First-principles data

r2SCAN+rVV10 predicts that the reaction Ga-O + H2O → Ga-OH + H-O of one molecule with one Ga-O bond in InGaZnO₄ glass (pristine network, typical Ga–O bond of 1.84 Å (attacked Ga: 4 O, leaving O: 2 Ga, 1 Zn at 115° and 122° to the bond)) (remark: a learned potential made the glass) has a partial charge of the attacked gallium from Bader analysis of 1.90 e and a Bader charge on the leaving O atom of -1.29 e.